Relaxed structures from a DFT study of the gas-phase oxidative addition Ru(cod)(CO)2 + SiH2Cl2 → Ru(SiH2Cl)(cod)Cl(CO)2; cod: 1,5-cyclooctadiene

They can include metastable forms and fragments. Learned potentials proposed many of the starting structures.

A free molecule (10 C, 2 Cl, 14 H, 2 O, 1 Ru and 1 Si atoms, singlet), relaxed in ωB97X-D3(BJ):
30
pbc="F F F"
Ru 0.726 0.391 -0.867
C -0.434 -1.522 -0.012
H -0.178 -2.276 -0.765
C -1.37 -0.578 -0.352
H -1.769 -0.616 -1.367
C -2.144 0.267 0.646
H -3.141 0.451 0.219
H -2.31 -0.336 1.552
C -1.519 1.628 1.008
H -1.858 2.379 0.284
H -1.887 1.953 1.998
C -0.008 1.66 1.016
H 0.442 2.629 0.777
C 0.804 0.69 1.546
H 1.86 0.939 1.688
C 0.291 -0.547 2.269
H 1.014 -0.81 3.055
H -0.635 -0.275 2.796
C 0.055 -1.796 1.394
H 0.984 -2.381 1.329
H -0.676 -2.46 1.891
C 1.991 1.644 -1.474
O 2.744 2.412 -1.851
C 2.119 -0.799 -0.474
O 3.002 -1.494 -0.264
Cl -0.785 1.856 -2.093
Si 0.607 -0.425 -3.069
H 1.11 0.482 -4.124
H -0.766 -0.88 -3.397
Cl 1.728 -2.187 -3.359

The reactants' complex (10 C, 2 Cl, 14 H, 2 O, 1 Ru and 1 Si atoms, singlet), relaxed in ωB97X-D3(BJ):
30
pbc="F F F"
Ru 0.461 -0.495 -1.082
C -1.128 0.805 -0.407
H -1.94 0.97 -1.129
C 0.102 1.521 -0.692
H 0.087 2.135 -1.6
C 0.968 2.134 0.416
H 0.323 2.455 1.25
H 1.435 3.056 0.038
C 2.08 1.197 0.921
H 2.367 1.45 1.96
H 2.985 1.347 0.312
C 1.716 -0.272 0.848
H 2.551 -0.973 0.76
C 0.481 -0.785 1.199
H 0.425 -1.874 1.299
C -0.59 0.013 1.935
H -0.093 0.794 2.53
H -1.066 -0.658 2.668
C -1.647 0.625 1.008
H -2.535 -0.026 0.978
H -2.007 1.59 1.415
C 2.243 -0.48 -1.803
O 3.286 -0.292 -2.243
C -0.303 -0.296 -2.781
O -0.798 -0.131 -3.801
Cl 0.027 -3.051 -1.193
Si -1.936 -2.576 -0.77
H -2.51 -1.718 -1.811
H -2.018 -2.115 0.617
Cl -2.967 -4.353 -0.846
